Computed values

crystal & space group & system & method & remark & result \\
\hline
Th3PaC4 & C2/m & spin-orbit: if heavy & the bands' velocities (r2SCAN, with PBEsol's spin-orbit correction) & - & ω$_{p}$ (r2SCAN + SOC correction, if any) 3.04 eV \\
As4 Fe2 Ir1 Ni1 Ta1 Ti3 & #8 & - & r²SCAN & - & magnetic moment per atom 0.00 Bohr magnetons per atom \\
Al2 As2 Se2 Si1 & #111 & (100) facet & r2SCAN+rVV10 & - & IP 5.48 eV \\
Ag2 Be1 Se4 Si1 & #31 & - & r²SCAN & - & mean atomic volume 22.4 Å3/atom \\
intermetallic ScPt$_{2}$Zn & #139 & spin-orbit: if heavy & Ziman's formula (on r2SCAN's electron-phonon coupling, with PBEsol's spin-orbit correction) & - & temperature coefficient of the phonon-limited resistivity at room temperature (r2SCAN, with any spin-orbit correction) 0.358 % per K \\
Ge2 O6 Ti1 & #136 & - & r²SCAN & - & magnetic moment per atom 0.00 Bohr magnetons per atom \\
titanium niobium carbide Ti$_{5}$NbC$_{6}$ & #12 & - & r²SCAN & - & average interband ε$_{2}$ from 800 to 2500 nm 9.7; mean absorption cross section per unit volume of a small sphere in water at wavelengths from 700 to 1350 nm 6.3 μm² per μm³; mean absorption cross section per unit volume of a small sphere in water at wavelengths from 400 to 700 nm 9.4 μm² per μm³ \\
cesium magnesium mercury telluride Cs$_{2}$MgHg$_{2}$Te$_{4}$ & #72 & - & HSE06 & - & calculated bandgap 2.04 eV \\
Fe6 Li3 Na9 O32 P8 & #146 & - & r2SCAN+U, with HSE06's ε∞ & - & ω$_{max}$(Γ) with LO–TO splitting 1128 cm⁻¹; reciprocal effective permittivity for polarons (1/ε∞ − 1/ε0) 0.276 \\
iron vanadium oxide FeV$_{2}$O$_{6}$ & #15 & temperature: 300 & Boltzmann equation in r2SCAN+U & without scattering by spins & κ$_{l}$,avg at room temperature from r²SCAN+U 1.23 W/(m·K); lattice thermal conductivity along the least conductive direction at room temperature (BTE, r2SCAN+U) 1.14 W/(m·K); ratio of maximum to minimum directional lattice thermal conductivity at room temperature from the Boltzmann transport equation with r2SCAN+U 1.12 \\
potassium zinc gallium arsenide KZnGaAs$_{2}$ & #62 & - & HSE06+D3 & - & magnetic moment per atom 0.00 Bohr magnetons per atom \\
silver lead bromide Ag$_{6}$PbBr$_{8}$ & #225 & wavelength: 266, thickness: 1200, diameter: 40, bias: 3, gap: HSE06, bands: semilocal & HSE06, with r2SCAN's spin-orbit correction & - & calculated energy gap of the photodiode's absorbing layer 2.12 eV \\